Relaxed structures from a DFT study of interstitial O at the As core of the Lomer edge dislocation in GaAs (F-43m)

They can include metastable forms and reference structures, such as a clean host or a free molecule. Learned potentials proposed many of the starting structures, and made any amorphous part.

The defect in the dipole's cell (As280Ga280O, charge -2), relaxed in r2SCAN:
561
Lattice="19.9079 -20.1493 -2.0116 19.9108 20.1493 1.9971 0 0 16.0337" pbc="T T T"
As 30.524 -4.828 -0.122
Ga 19.948 -18.002 -0.008
As 22.044 -16.563 -0.008
As 18.078 -16.502 -0.003
Ga 24.434 -12.282 -0.008
Ga 20.447 -12.241 0
Ga 16.545 -12.143 -0.003
Ga 12.627 -11.99 -0.006
As 26.51 -10.887 -0.011
As 18.532 -10.753 -0.003
As 22.458 -10.806 -0.005
As 10.614 -10.679 -0.002
As 14.633 -10.684 -0.004
Ga 8.632 -6.678 -0.001
Ga 12.597 -6.678 -0.003
Ga 16.496 -6.566 -0.003
Ga 20.37 -6.47 -0.007
Ga 24.377 -6.471 -0.001
Ga 28.5 -6.352 -0.02
Ga 32.549 -6.352 -0.021
As 10.614 -5.365 -0.003
As 6.728 -5.226 -0.001
As 14.502 -5.226 -0.003
As 18.351 -5.038 -0.006
As 22.316 -5.022 -0.012
As 26.342 -4.988 -0.008
As 34.707 -4.988 -0.011
Ga 9.398 -1.24 -0.003
Ga 11.832 -1.24 -0.003
Ga 5.554 -0.821 -0.001
Ga 15.675 -0.821 -0.006
Ga 1.541 -0.736 -0.001
Ga 19.689 -0.736 -0.008
Ga 23.728 -0.692 -0.012
Ga 37.321 -0.692 -0.017
Ga 27.75 -0.608 0.009
Ga 33.299 -0.608 0.008
Ga 30.525 -3.399 1.921
As 19.549 -19.401 2
Ga 18.291 -15.097 2.004
Ga 22.255 -15.142 1.997
As 20.328 -13.669 2
As 24.344 -13.74 1.993
As 16.474 -13.52 2.001
Ga 18.531 -9.358 2
Ga 22.457 -9.363 1.999
Ga 26.504 -9.392 1.989
Ga 30.524 -9.396 1.986
Ga 10.615 -9.337 2.003
Ga 14.623 -9.339 2.001
As 8.606 -8.02 2.003
As 12.622 -8.019 2.002
As 16.574 -7.936 2.001
As 20.471 -7.897 1.998
As 24.462 -7.932 2
As 28.509 -7.876 1.976
Ga 10.614 -4.032 2.001
Ga 6.843 -3.864 2.003
Ga 14.387 -3.864 2.001
Ga 18.162 -3.623 1.998
Ga 22.134 -3.592 1.995
Ga 26.219 -3.522 1.988
Ga 34.83 -3.522 1.986
As 8.791 -2.514 2.001
As 12.439 -2.515 2.002
As 5.12 -2.214 2.003
As 16.109 -2.214 1.998
As 20.047 -2.145 1.997
As 24.057 -2.113 1.995
As 36.992 -2.113 1.99
As 28.211 -2.022 1.997
As 32.838 -2.022 1.995
Ga 8.183 1.91 2.002
Ga 13.047 1.91 1.999
Ga 4.053 2.1 2.004
Ga 17.178 2.1 1.998
Ga 21.192 2.147 1.996
Ga 25.12 2.204 1.992
Ga 35.931 2.205 1.985
Ga 28.792 2.667 1.986
Ga 32.26 2.668 1.985
As 10.615 3.106 1.999
As 6.241 3.467 2.001
As 14.989 3.467 1.998
As 19.095 3.586 1.998
As 23.062 3.646 2.001
As 26.769 3.926 1.995
As 34.282 3.928 1.993
As 30.526 4.266 1.991
Ga 8.602 7.72 2
Ga 12.631 7.72 1.998
Ga 16.707 7.866 2
Ga 20.694 7.907 2.004
Ga 24.595 8.005 1.998
Ga 28.514 8.158 1.993
As 10.616 9.241 1.997
As 14.63 9.262 1.998
As 18.683 9.342 2.002
As 22.609 9.396 1.999
As 26.506 9.464 1.997
Ga 24.644 13.583 1.997
Ga 16.764 13.677 2.007
Ga 20.77 13.678 1.998
As 18.824 15.127 1.994
As 22.789 15.111 1.997
Ga 19.941 -18.005 4.009
As 22.04 -16.565 4.002
As 18.068 -16.509 4.008
Ga 24.432 -12.285 3.994
Ga 20.446 -12.242 4
Ga 16.544 -12.143 4.005
Ga 12.627 -11.99 4.009
As 26.508 -10.892 3.988
As 18.532 -10.752 4.003
As 22.456 -10.809 4
As 10.614 -10.679 4.007
As 14.633 -10.684 4.006
Ga 8.632 -6.678 4.008
Ga 12.598 -6.677 4.006
Ga 16.499 -6.565 4.005
Ga 20.373 -6.472 4.003
Ga 24.383 -6.467 4
Ga 28.471 -6.384 3.981
Ga 32.578 -6.385 3.979
As 10.614 -5.364 4.006
As 6.726 -5.226 4.007
As 14.503 -5.226 4.005
As 18.355 -5.037 4.003
As 22.321 -5.024 4.002
As 26.359 -4.977 3.997
As 34.69 -4.978 3.994
As 30.525 -4.859 3.958
Ga 9.397 -1.239 4.005
Ga 11.832 -1.239 4.006
Ga 5.549 -0.822 4.008
Ga 15.68 -0.822 4.003
Ga 1.532 -0.741 4.01
Ga 19.697 -0.741 4.003
Ga 23.736 -0.699 4.003
Ga 37.313 -0.699 3.998
Ga 27.815 -0.635 4.004
Ga 33.234 -0.635 4.002
As 7.748 0.528 4.006
As 13.48 0.528 4.003
As 3.674 0.695 4.008
As 17.555 0.696 4.002
As 21.589 0.748 4.003
As 25.623 0.823 4.007
As 35.427 0.825 4.001
As 29.281 1.334 3.997
As 31.771 1.335 3.996
Ga 10.615 4.632 4.003
Ga 6.402 4.91 4.005
Ga 14.829 4.909 4.002
Ga 18.885 5.006 4.003
Ga 22.849 5.05 4.008
Ga 26.68 5.295 4.001
Ga 34.372 5.296 3.998
Ga 30.526 5.563 3.998
As 8.581 6.21 4.001
As 12.65 6.21 4
As 16.796 6.408 4.001
As 20.812 6.479 4.005
As 24.666 6.627 4.002
As 28.517 6.828 4.001
As 32.534 6.83 3.999
Ga 14.637 10.757 3.999
Ga 18.683 10.785 4.006
Ga 22.609 10.791 4.002
Ga 26.517 10.809 4.002
As 16.678 12.216 4.008
As 24.566 12.213 4.002
As 12.632 12.273 3.986
As 20.669 12.252 4.003
Ga 22.978 16.525 4.001
Ga 19.007 16.557 4.001
As 21.093 18.004 4
As 19.545 -19.4 6.016
Ga 18.309 -15.079 6.001
Ga 22.262 -15.138 6.003
As 20.341 -13.659 6.001
As 24.349 -13.737 5.999
As 16.478 -13.518 6.007
Ga 18.533 -9.359 6.009
Ga 22.459 -9.361 6.003
Ga 26.497 -9.404 5.989
Ga 10.615 -9.337 6.012
Ga 14.625 -9.338 6.01
As 8.605 -8.02 6.012
As 12.623 -8.019 6.01
As 16.576 -7.935 6.009
As 20.472 -7.896 6.008
As 24.466 -7.928 6.003
As 28.502 -7.899 5.977
Ga 10.614 -4.032 6.01
Ga 6.842 -3.864 6.011
Ga 14.388 -3.863 6.01
Ga 18.165 -3.623 6.008
Ga 22.14 -3.592 6.009
Ga 26.226 -3.527 6.007
Ga 34.823 -3.528 6.005
Ga 30.525 -3.388 5.977
As 8.79 -2.514 6.01
As 12.439 -2.515 6.01
As 5.118 -2.215 6.013
As 16.112 -2.214 6.008
As 20.052 -2.146 6.009
As 24.066 -2.114 6.011
As 36.983 -2.114 6.006
As 28.223 -2.029 6.01
As 32.827 -2.029 6.008
Ga 8.181 1.909 6.01
Ga 13.049 1.909 6.007
Ga 4.049 2.098 6.014
Ga 17.182 2.098 6.007
Ga 21.198 2.144 6.013
Ga 25.135 2.19 6.031
Ga 35.916 2.192 6.025
Ga 28.791 2.672 6.001
Ga 32.261 2.672 6
As 10.615 3.104 6.007
As 6.239 3.466 6.009
As 14.991 3.466 6.006
As 19.099 3.584 6.008
As 23.072 3.638 6.013
As 26.768 3.928 6.008
As 34.283 3.93 6.006
As 30.526 4.269 6.008
Ga 8.601 7.717 6.003
Ga 12.631 7.716 6.002
Ga 16.709 7.863 6.002
Ga 20.695 7.906 6.004
Ga 24.596 8.005 6.006
Ga 28.514 8.158 6.008
As 10.616 9.237 5.997
As 14.632 9.257 5.997
As 18.684 9.339 6.007
As 22.609 9.396 6.005
As 26.507 9.464 6.006
Ga 24.642 13.584 6.006
Ga 16.758 13.682 6.008
Ga 20.768 13.676 6.008
As 18.819 15.125 6.008
As 22.785 15.112 6.006
As 30.525 -4.951 7.925
Ga 19.964 -17.991 8.017
As 22.06 -16.557 8.008
As 18.115 -16.47 8.002
Ga 24.434 -12.284 8.003
Ga 20.449 -12.24 8.008
Ga 16.546 -12.147 8.015
Ga 12.628 -11.99 8.017
As 26.509 -10.89 7.998
As 18.532 -10.754 8.012
As 22.459 -10.806 8.007
As 10.614 -10.679 8.015
As 14.635 -10.685 8.014
Ga 8.631 -6.678 8.016
Ga 12.598 -6.677 8.014
Ga 16.5 -6.565 8.013
Ga 20.376 -6.469 8.013
Ga 24.385 -6.465 8.009
Ga 28.46 -6.413 7.978
Ga 32.589 -6.413 7.976
As 10.614 -5.365 8.014
As 6.725 -5.226 8.015
As 14.504 -5.226 8.013
As 18.356 -5.037 8.012
As 22.324 -5.02 8.017
As 26.361 -4.979 8.014
As 34.687 -4.979 8.012
Ga 9.397 -1.239 8.014
Ga 11.832 -1.239 8.014
Ga 5.548 -0.822 8.017
Ga 15.681 -0.821 8.012
Ga 1.528 -0.738 8.022
Ga 19.701 -0.738 8.016
Ga 23.753 -0.697 8.024
Ga 37.296 -0.697 8.019
Ga 27.827 -0.635 8.027
Ga 33.223 -0.634 8.025
As 7.749 0.528 8.015
As 13.48 0.528 8.012
As 3.675 0.696 8.019
As 17.555 0.697 8.012
As 21.593 0.749 8.019
As 29.282 1.333 8.005
As 31.77 1.335 8.004
Ga 10.615 4.633 8.009
Ga 6.405 4.911 8.011
Ga 14.826 4.91 8.008
Ga 18.877 5.01 8.009
Ga 22.832 5.069 8.005
Ga 26.677 5.297 8.017
Ga 34.375 5.299 8.015
Ga 30.526 5.552 8.027
As 8.582 6.212 8.008
As 12.649 6.211 8.007
As 16.79 6.411 8.007
As 20.799 6.489 8.006
As 24.663 6.63 8.008
As 28.52 6.824 8.012
As 32.531 6.825 8.011
Ga 10.616 10.739 8.001
Ga 14.644 10.744 7.999
Ga 18.682 10.787 8.011
Ga 22.608 10.789 8.011
Ga 26.515 10.81 8.011
As 16.674 12.22 8.012
As 24.564 12.214 8.01
As 12.639 12.25 7.987
As 20.668 12.252 8.013
Ga 22.975 16.525 8.012
Ga 19.001 16.557 8.015
As 21.088 18.003 8.013
As 25.625 0.84 8.058
As 35.426 0.842 8.052
Ga 30.526 -3.505 9.924
As 28.312 -2.135 9.942
As 32.738 -2.135 9.94
As 19.58 -19.391 10.015
Ga 18.317 -15.074 10.016
Ga 22.268 -15.135 10.013
As 20.347 -13.653 10.015
As 24.354 -13.733 10.011
As 16.475 -13.523 10.018
Ga 18.533 -9.36 10.016
Ga 22.46 -9.362 10.012
Ga 26.499 -9.402 10.003
Ga 10.615 -9.337 10.019
Ga 14.626 -9.339 10.017
As 8.605 -8.021 10.02
As 12.623 -8.02 10.018
As 16.576 -7.936 10.017
As 20.472 -7.898 10.015
As 24.466 -7.929 10.012
As 28.502 -7.897 9.995
Ga 10.615 -4.032 10.018
Ga 6.841 -3.864 10.019
Ga 14.389 -3.864 10.017
Ga 18.167 -3.622 10.016
Ga 22.152 -3.579 10.023
Ga 26.236 -3.516 10.031
Ga 34.814 -3.516 10.029
As 8.79 -2.515 10.017
As 12.44 -2.516 10.018
As 5.118 -2.215 10.022
As 16.111 -2.214 10.017
As 20.053 -2.144 10.02
As 24.075 -2.098 10.039
As 36.974 -2.098 10.034
Ga 8.188 1.911 10.018
Ga 13.043 1.912 10.014
Ga 4.064 2.103 10.02
Ga 17.167 2.103 10.014
Ga 21.175 2.157 10.021
Ga 28.762 2.656 10.01
Ga 32.291 2.656 10.009
As 10.615 3.107 10.015
As 6.249 3.47 10.017
As 14.981 3.469 10.014
As 19.079 3.592 10.014
As 23.025 3.678 10.006
As 26.743 3.921 10.01
As 34.309 3.923 10.008
As 30.526 4.235 10.023
Ga 8.601 7.717 10.012
Ga 12.631 7.717 10.01
Ga 16.706 7.864 10.011
Ga 20.692 7.908 10.013
Ga 24.594 8.001 10.016
Ga 28.512 8.159 10.016
As 10.616 9.236 10.008
As 14.631 9.258 10.007
As 18.681 9.342 10.014
As 22.609 9.395 10.014
As 26.504 9.463 10.014
Ga 24.641 13.584 10.014
Ga 16.756 13.684 10.017
Ga 20.764 13.679 10.018
As 18.816 15.129 10.023
As 22.784 15.111 10.016
Ga 25.052 2.224 10.098
Ga 36 2.226 10.093
Ga 19.967 -17.99 12.013
As 22.062 -16.556 12.019
As 18.119 -16.466 12.031
Ga 24.436 -12.281 12.016
Ga 20.45 -12.239 12.021
Ga 16.546 -12.146 12.02
Ga 12.628 -11.99 12.021
As 26.512 -10.885 12.014
As 18.532 -10.754 12.021
As 22.46 -10.805 12.019
As 10.614 -10.679 12.023
As 14.636 -10.685 12.021
Ga 8.632 -6.678 12.023
Ga 12.598 -6.678 12.022
Ga 16.498 -6.566 12.021
Ga 20.373 -6.472 12.018
Ga 24.387 -6.463 12.015
Ga 28.484 -6.409 12.007
Ga 32.565 -6.41 12.006
As 10.614 -5.365 12.022
As 6.726 -5.226 12.023
As 14.503 -5.226 12.022
As 18.354 -5.038 12.02
As 22.32 -5.024 12.02
As 26.363 -4.983 12.026
As 34.685 -4.984 12.023
As 30.525 -4.94 11.979
Ga 9.399 -1.241 12.021
Ga 11.831 -1.241 12.022
Ga 5.56 -0.82 12.024
Ga 15.669 -0.82 12.019
Ga 1.552 -0.729 12.025
Ga 19.678 -0.729 12.019
Ga 23.768 -0.603 12.019
Ga 37.282 -0.602 12.013
As 7.757 0.531 12.023
As 13.472 0.531 12.02
As 3.693 0.701 12.025
As 17.537 0.701 12.018
As 21.559 0.758 12.019
As 25.645 0.883 12.025
As 35.406 0.884 12.019
As 29.277 1.333 12.013
As 31.776 1.333 12.012
Ga 10.616 4.636 12.019
Ga 6.408 4.913 12.021
Ga 14.823 4.913 12.018
Ga 18.872 5.014 12.019
Ga 22.824 5.073 12.02
Ga 26.682 5.289 12.019
Ga 34.369 5.29 12.017
Ga 30.526 5.551 12.018
As 8.584 6.215 12.019
As 12.647 6.215 12.018
As 16.785 6.415 12.019
As 20.793 6.495 12.02
As 24.665 6.624 12.019
As 28.52 6.823 12.018
As 32.532 6.824 12.016
Ga 10.616 10.742 12.012
Ga 14.641 10.747 12.012
Ga 18.681 10.786 12.02
Ga 22.608 10.788 12.018
Ga 26.514 10.809 12.018
As 16.674 12.219 12.02
As 24.564 12.213 12.018
As 12.639 12.252 12.005
As 20.668 12.25 12.02
Ga 22.974 16.527 12.02
Ga 18.988 16.57 12.029
As 21.088 18.005 12.024
Ga 28.795 -1.054 12.085
Ga 32.253 -1.055 12.084
O 30.524 -1.763 12.403
Ga 30.526 -3.193 13.813
Ga 25.046 2.231 13.946
Ga 36.005 2.233 13.94
As 19.56 -19.395 14.018
Ga 18.312 -15.075 14.033
Ga 22.265 -15.136 14.023
As 20.344 -13.656 14.03
As 24.352 -13.734 14.021
As 16.478 -13.518 14.028
Ga 18.532 -9.36 14.025
Ga 22.46 -9.36 14.023
Ga 26.503 -9.393 14.02
Ga 30.524 -9.399 14.015
Ga 10.615 -9.337 14.027
Ga 14.625 -9.339 14.025
As 8.605 -8.02 14.028
As 12.623 -8.02 14.026
As 16.576 -7.936 14.026
As 20.471 -7.898 14.024
As 24.466 -7.927 14.022
As 28.506 -7.886 14.023
Ga 10.614 -4.032 14.026
Ga 6.846 -3.865 14.028
Ga 14.384 -3.865 14.026
Ga 18.153 -3.623 14.024
Ga 22.116 -3.58 14.018
Ga 26.138 -3.523 14.028
Ga 34.912 -3.523 14.026
As 8.792 -2.514 14.026
As 12.437 -2.515 14.027
As 5.127 -2.213 14.028
As 16.103 -2.213 14.023
As 20.03 -2.142 14.021
As 24.02 -2.093 14.004
As 37.029 -2.093 13.999
Ga 8.189 1.912 14.027
Ga 13.041 1.912 14.024
Ga 4.066 2.104 14.029
Ga 17.165 2.104 14.023
Ga 21.172 2.159 14.017
Ga 28.764 2.651 14.024
Ga 32.288 2.651 14.022
As 10.615 3.109 14.025
As 6.25 3.471 14.027
As 14.98 3.47 14.024
As 19.077 3.593 14.025
As 23.021 3.681 14.035
As 26.745 3.92 14.027
As 34.306 3.922 14.025
As 30.526 4.233 14.012
Ga 8.602 7.721 14.024
Ga 12.63 7.721 14.022
Ga 16.704 7.868 14.024
Ga 20.691 7.909 14.026
Ga 24.594 8.001 14.021
Ga 28.512 8.158 14.02
As 10.616 9.242 14.022
As 14.628 9.264 14.023
As 18.68 9.343 14.026
As 22.608 9.395 14.023
As 26.504 9.463 14.022
Ga 24.642 13.583 14.021
Ga 16.754 13.685 14.024
Ga 20.767 13.676 14.024
As 18.821 15.125 14.026
As 22.786 15.111 14.023
As 28.131 -2.119 14.158
As 32.919 -2.119 14.156
As 7.752 0.529 16.031
As 13.477 0.53 16.028
As 3.682 0.698 16.032
As 17.547 0.699 16.026
As 21.578 0.754 16.022
As 25.586 0.861 16
As 35.464 0.862 15.994
As 29.277 1.317 16.023
As 31.775 1.319 16.022
Ga 10.616 4.636 16.029
Ga 6.407 4.913 16.032
Ga 14.825 4.912 16.028
Ga 18.875 5.013 16.029
Ga 22.829 5.072 16.038
Ga 26.676 5.296 16.02
Ga 34.375 5.298 16.018
Ga 30.526 5.551 16.008
As 8.583 6.215 16.029
As 12.648 6.215 16.028
As 16.788 6.414 16.029
As 20.797 6.492 16.035
As 24.662 6.63 16.029
As 28.519 6.823 16.023
As 32.532 6.825 16.021
Ga 14.638 10.755 16.03
Ga 18.68 10.787 16.03
Ga 22.608 10.789 16.027
Ga 26.515 10.809 16.025
As 16.675 12.222 16.03
As 24.564 12.213 16.026
As 12.634 12.263 16.033
As 20.669 12.251 16.028
Ga 22.988 16.526 16.027
Ga 19.025 16.569 16.024
As 21.11 18.007 16.024
